Cu(O2)F3 (P2/m) by r²SCAN+rVV10 -> electrons per atom (filled shells, Cu 3d) 8.7, band centre from the valence band top (filled shells, Cu 3d) -4.39 eV, electrons per atom (filled shells, O 2p) 3.7, band centre from the valence band top (filled shells, O 2p) -4.93 eV, electrons per atom (filled shells, F 2p) 5.6, band centre from the valence band top (filled shells, F 2p) -3.70 eV
K3ScP2 (Ibam) by r²SCAN+rVV10 -> distance to the next valence band 0.43 eV
Ca2RhPd3Ga4 (P-4m2) by r2SCAN meta-GGA -> plasma frequency 4.56 eV, rms Fermi velocity 6.25 ×10⁵ m/s, resistivity times mean free path 15.7 ×10⁻¹⁶ Ω m², lowest plasma frequency 4.20 eV, highest plasma frequency 4.74 eV, resistivity times mean free path along best axis 14.1 ×10⁻¹⁶ Ω m²
CaYZnIn (F-43m) by r2SCAN meta-GGA -> nearest neighbours (Ca–In) 3.21 Å, nearest neighbours (Ca–Zn) 3.21 Å, nearest neighbours (Y–Zn) 3.21 Å